Computed values

formula	symmetry	case	theory	remark	result
CsKTe	F4̄3m	-	GGA-PBEsol	-	lowest zone-center optical phonon frequency (negative if imaginary) 77.91 cm-1; mean electronic dielectric constant ε_∞ 3.622; orientationally averaged refractive index in the long-wavelength limit 1.903; extraordinary minus ordinary refractive index 0.000
V₂GaC	R3m	-	PET-OMat-S (machine-learned potential)	-	lowest zone-center optical phonon frequency (negative if imaginary) 127.9 cm-1
Pt₃Cd	Pm3̄m	-	HISS	doubtful: differences from other cells or methods may come from unequal k-meshes, smearings or other settings	lowest zone-center optical phonon frequency (negative if imaginary) 118.4 cm-1
NbNiSn	F-43m	at 3 GPa	GGA-PBEsol	-	lowest zone-center optical phonon frequency (negative if imaginary) 202.0 cm-1
In₄N₃As	Pm	-	PET-OMat-S (machine-learned potential)	-	lowest zone-center optical phonon frequency (negative if imaginary) 50.32 cm-1
rutile (TiO₂)	-	-	GGA-PBEsol	doubtful: two programs disagree under PBEsol	lowest zone-center optical phonon frequency (negative if imaginary) 66.31 cm-1
Hf₄CuZnN₂	P6̄m2	-	GGA-PBEsol	-	lowest zone-center optical phonon frequency (negative if imaginary) 36.89 cm-1
SrCa₄CdS₆	C2/m	-	r²SCAN	-	lowest zone-center optical phonon frequency (negative if imaginary) 64.15 cm-1
Ca6MgCd3In2	I4mm	on the lattice of Ca6MgCd3Al2	GGA-PBEsol	-	lowest zone-center optical phonon frequency (negative if imaginary) 36.28 cm-1
NiRhF₆	R3̄	-	GGA-PBEsol	-	lowest zone-center optical phonon frequency (negative if imaginary) 140.9 cm-1
CdB2O4	Cccm	-	r²SCAN+D3(BJ)	-	lowest zone-center optical phonon frequency (negative if imaginary) 50.17 cm-1; mean electronic dielectric constant ε_∞ 3.252; orientationally averaged refractive index in the long-wavelength limit 1.803
CuAl2BiSe2	I-4m2	-	PET-OMAD-S (machine-learned potential)	-	lowest zone-center optical phonon frequency (negative if imaginary) 41.46 cm-1; lattice thermal conductivity at 300 K, averaged over x, y and z 4.815 W m-1 K-1; κ_L (⊥ c, 300 K) 5.642 W m-1 K-1; Tr(κ_L)/3 at 300 K with zero isotopic mass variance 4.842 W m-1 K-1